{"formula": "ordered Ta0.5Nb0.5W (110)", "sg": "Fm-3m, No. 225", "case": "t_film = 9.1 Å", "xc": "MS1", "work function [eV]": 4.70}
{"formula": "EuCd2Sb2 (0001)", "sg": "P-3m1, No. 164", "case": "t_film = 14.9 Å", "xc": "DFT-HSE06", "remark": "doubtful", "electron affinity [eV]": 3.66}
{"formula": "Te4Bi3AsCl4", "sg": "Cm, No. 8", "xc": "PET-MAD-S 1.6+D3(BJ) (machine-learned potential)", "bulk modulus [GPa]": 21}
{"formula": "Cr3GeC", "sg": "Cmcm, No. 63", "case": "In-for-Ge substitution, site fraction 1/6", "xc": "DFT-PBEsol", "substitution energy [eV]": 1.57}
{"formula": "Pb3S2Se", "sg": "Immm", "case": "(100) surface, 8.4 Å film", "xc": "DFT-HSE06", "electron affinity [eV]": 3.11}
{"formula": "LaZrSbO6", "sg": "P312, No. 149", "case": "N-for-O substitution, 5.56% N-doped", "xc": "DFT-r2SCAN", "theoretical widest gap near the Fermi level [eV]": 1.566, "theoretical gap between filled and empty levels [eV]": 1.566}
{"formula": "Mg3Y2Cu", "sg": "R-3m", "case": "Ca substituting for Y, 1 in 8", "xc": "DFT-HSE06", "substitution energy [eV]": 0.17}
{"formula": "InGa5As3Sb3", "sg": "Pmm2, No. 25", "xc": "BLYP", "theoretical gap between filled and empty levels [eV]": 0.031}
{"formula": "Sc2CuS (110)", "sg": "Cmcm, No. 63", "case": "t_film = 10.5 Å", "xc": "DFT-r2SCAN", "density of states within about 0.2 eV of the Fermi level [states/eV per atom]": 0.672}
{"formula": "Sc3Ru2In3", "sg": "P31m, No. 157", "case": "neutral In on the Sc site, periodic cell with 24 atoms", "xc": "DFT-HSE06", "density of states within about 0.4 eV of the Fermi level [states/eV per atom]": 0.505}
{"formula": "Hf3Cu (110)", "sg": "P4/mmm, No. 123", "case": "t_film = 8.8 Å", "xc": "DFT-PBEsol", "surface energy [J/m2]": 1.96}
{"formula": "VO2(R)", "case": "(110) surface, t_film = 12.8 Å", "xc": "DFT-HSE06", "net magnetic moment [μB/atom]": 0.33}
{"formula": "Hf3WAl8", "sg": "Cm, No. 8", "case": "neutral Hf vacancy (next to 12 Al, 1 Hf and 3 W), periodic cell with 36 atoms", "xc": "SOGGA", "density of states within about 0.4 eV of the Fermi level [states/eV per atom]": 0.392}
{"formula": "V2MoPd", "sg": "P4/mmm, No. 123", "xc": "HSE12s+SOC", "density of states within about 0.2 eV of the Fermi level [states/eV per atom]": 0.970, "mean Fermi velocity [10⁵ m/s]": 2.973}
{"formula": "Pt13Ni3", "sg": "Amm2", "case": "Co substituting for Ni (next to 2 Ni and 10 Pt), 1 in 6", "xc": "DFT-r2SCAN", "density of states within about 0.4 eV of the Fermi level [states/eV per atom]": 1.113, "spin polarisation near the Fermi level [%]": -29.20, "net spin moment of the cell [μB]": 14.62, "largest spin moment on one atom [μB]": 2.270}
{"formula": "HfTiSe4", "sg": "Imma", "case": "neutral F interstitial, 24-atom cell, from the pure elements", "xc": "r2SCAN+rVV10", "remark": "doubtful: it includes the strain energy of another functional's geometry", "formation energy [eV]": -0.37}
{"formula": "Ca2Rh3Al", "sg": "R-3m, No. 166", "case": "neutral Al on the Ca site, periodic cell with 24 atoms", "xc": "DFT-r2SCAN", "density of states within about 0.4 eV of the Fermi level [states/eV per atom]": 0.579}
{"formula": "MnFe2Ge", "case": "(110) film, about 8 Å thick, with Co for the outermost Fe", "xc": "AM05", "density of states within about 0.2 eV of the Fermi level [states/eV per atom]": 0.978, "spin polarisation near the Fermi level [%]": -27.00, "largest spin moment on one atom [μB]": 3.143}
{"formula": "Ti2NbAl9", "sg": "Immm", "xc": "DFT-PBEsol", "density of states within about 0.4 eV of the Fermi level [states/eV per atom]": 0.367}
{"formula": "L12 TiPd3", "sg": "Pm-3m, No. 221", "case": "Na-for-Ti substitution, 25% Na-doped", "xc": "rVV10", "remark": "doubtful: the average over energy may be far from the value at the Fermi level itself, and can even change the other way", "density of states within about 0.4 eV of the Fermi level [states/eV per atom]": 0.681}
{"formula": "MnNi3Zn2", "sg": "P4/mmm", "xc": "PBEsol+DMFT", "largest lasting moment of a d shell in the paramagnet [μB]": 3.583, "largest instantaneous moment of a d shell [μB]": 3.725}
{"formula": "ordered Hf0.5Zr0.5STe", "sg": "P2/m, No. 10", "xc": "r2SCAN+D3(BJ)", "volume [Å³/atom]": 26.9}
{"formula": "In2GaAs2Sb (10-10)", "sg": "P-3m1, No. 164", "case": "t_film = 6.8 Å", "xc": "vdW-DF2", "remark": "doubtful", "density of states within about 0.2 eV of the Fermi level [states/eV per atom]": 0.451}
{"formula": "Rh3Cu", "sg": "I4/mmm, No. 139", "xc": "DFT-r2SCAN", "volume [Å³/atom]": 13.3}